| compound | system | method | remark | Gibbs energy of the reactant complex relative to the separated reactants (25 °C) [kJ/mol] | Gibbs energy of the transition state relative to the separated reactants (Hf-N breaks, 25 °C) [kJ/mol] | Gibbs energy of the product complex relative to the separated reactants (25 °C) [kJ/mol] |
|---|---|---|---|---|---|---|
| neutral hydrolysis of the Hf–N bond of Hf(OH)3-NH2 (a model cluster for the oxidized hafnium nitride surface) in water | hydrolytic cleavage in neat water with 3 additional explicit waters | PBE0-D3(BJ)/SMD//B3LYP-D4 | this method missed its lab check; includes the metal's uptake of water; the metal may hold too few waters | -114.5 | -64.5 | -100.5 |